Within r2SCAN+rVV10, BaCaSi in Pnma is found to have a volume per atom of 33 Å3/atom. Within G0W0 from r2SCAN, LiInSiO4 olivine is found to have a calculated G₀W₀ quasiparticle band gap of 6.24 eV. LaIrSi in P4/nmm was studied in r2SCAN, where its ρ_calc equals 9.02 g/cm3, its energy relative to the most stable decomposition products equals 83 meV/atom and its cohesive energy equals 6.25 eV atom⁻¹. Within PBE, H dissolved in W with a vacancy fraction of 12 ppm under −1 GPa at T = 500 °C (remark: positive pressure is hydrostatic tension) is found to have a diffusion barrier of 0.160 eV and a trap binding energy Eb of 1.30 eV. Within HSE06, Li2TlCl3 in Immm is found to have a calculated energy band gap of 4.6 eV. Within r2SCAN, a LaNiBi(10-12) slab in P63/mmc is found to have an activation barrier Ea for dissociative adsorption of NH3(g) calculated with the r2SCAN functional of 0.00 eV, a r²SCAN barrier height ΔE‡ for dissociating adsorbed NH3 of 0.72 eV, an ETS for NH3 dissociation in r2SCAN of -0.16 eV and a r2SCAN molecular adsorption energy of NH3 of -0.88 eV. Within PBE, Pt2B2O in I4/mmm is found to have a ρ_calc of 9.94 g/cm3, a cohesive energy of 6.25 eV atom⁻¹ and a DOS(EF) of 0.05 per eV per atom. Sr2BiGaO6 in P21/c was studied in DD-r2SCANH with spin-orbit coupling, where its lowest direct band-to-band transition energy minus band gap in DD-r2SCANH equals 0.03 eV. Within VASP (PBEsol with hybrid band edges), GaAs doped to 10^18.42 cm⁻³ with beryllium, grown at 550 °C in 10^−1 bar of hydrogen with the anion chemical potential a fraction 0.52 of the way from the anion-poor to the anion-rich limit, and subsequently annealed at 550 °C is found to have a log10 p (cm^-3) of 18.42, a log₁₀(compensating charge density/cm⁻³) of 13.21 and a solute supersaturation Δμ of -0.343 eV. Within r2SCAN, magnesium orthosilicate in Fd-3m is found to have a heat of formation of -3.0 eV atom⁻¹. Measurements on Mg2SiO4 (Fd-3m) find a formation enthalpy of -513.3 kcal/mol (spinel, 298 K). Within r2SCAN, Gd5Ni3 in P-1 is found to have a volume per atom of 23 Å3/atom. ZrSBr in I-4m2 (NSP calculation) was studied in r2SCAN, where its heat of formation equals -1.7 eV atom⁻¹.